First-principles data

Ta substituting for Si at the (131) twin boundary in C54 TiSi2, substituting for Si 1.4 Å from the boundary plane, one solute atom per 0.73 nm², with a the shortest axis and c the longest by r²SCAN (remark: not checked against measurements) -> segregation energy relative to a substitutional site in bulk TiSi$_2$ (negative = favorable segregation) -0.42 eV
bare Ru(0001), band of the rock of CH3 bonded to Si (mixed with the rock of CH3 bonded to Ru and Si; the higher in wavenumber of 2 such; one mode per cell) at the reacting site before the step SiMe3* → SiMe2* + Me* (earlier: SiMe3(NMe2) dissociates at its bond to NMe2), 1.0 nm² cell by rev-vdW-DF2 (remark: such values missed their lab check in r2SCAN+rVV10) -> harmonic vibrational frequency 801 cm^-1
ZrHfO$_4$ (space group Pc, monoclinic), La dopant on a Zr site, spin magnetic moments of 1 and 0 μB in charge states 0 and -1, respectively by HISS (remark: the same atoms are lower as another defect; the host also self-traps holes; such barriers missed their lab check, and real ones can be far lower) -> hole capture barrier E$_b$ (classical, CCD, initial charge state q = -1) 0.01 eV, Marcus barrier for hole capture in charge state -1 0.02 eV
Pca2₁ HfO$_2$ with 12.5% Ce on the cation sites, uniform switching through the tetragonal structure, (111) film, ε$_{biax}$ = -2%, one quasirandom Hf$_{28}$Ce$_4$O$_{64}$ cell by HSE06 on r2SCAN+rVV10 geometries (remark: the tetragonal structure is distorted) -> calculated energy band gap (at the transition state) 4.04 eV
pristine am-Al$_2$O$_3$ surface, surface Al atom (bonded to 3 O, and to C of the adsorbate; 0.1 Å below the adsorbate-free surface's top heavy atom) beside reacted ZnEt2 (split into C2H5Zn (on O) and C2H5 (on Al)), adsorbate coverage of 0.90 per nm² by HSE06 ΔSCF on r2SCAN+rVV10 geometries (remark: its lab check passed, but had no case like this; one small patch, and a learned potential made the glass; other products may be lower) -> binding energy offset of the aluminum 2p3/2 photoemission peak from the substrate's own peak -0.91 eV
pristine TiN (100) facet, surface Ti atom (bonded to 5 N, and to S of the adsorbate; level with the adsorbate-free surface's top heavy atom) beside reacted SOCl2 (split into OS (on Ti) and 2 × Cl (on Ti)), adsorbate coverage of 0.86 per nm² by PBEsol ΔSCF on r2SCAN+rVV10 geometries (remark: its lab check passed, but had no case like this; other products may be lower) -> binding energy offset of the titanium 2p3/2 photoemission peak from the substrate's own peak 0.19 eV
first intermediate in the aqueous cleavage of the Si-N bond of Si(OH)2F-NHSiH3 (a cluster model of silicon nitride) by OH⁻ with N(CH3)4⁺, 3 further explicit waters, etchant at 1 mol/L, its parts already together, associative path; at this point: adduct by B3LYP-D4/C-PCM -> Si–N distance to the leaving group 1.735 Å
amorphous indium gallium oxide with an atomic In:Ga ratio of 1:2, In atom (bonded to 5 O; to 6 O without the defect; 2.58 Å from the defect) at an O vacancy (charge 0; the missing O was bonded to 2 In and 2 Ga; nearest metals In at 1.8 Å, Ga at 2.1 Å, Ga at 2.1 Å, In at 2.6 Å and Ga at 3.3 Å) by r²SCAN (remark: such values missed their lab check, which had only other elements; a learned potential made the glass) -> ¹¹⁵In C_Q 328 MHz, asymmetry parameter of the nuclear quadrupole interaction 0.54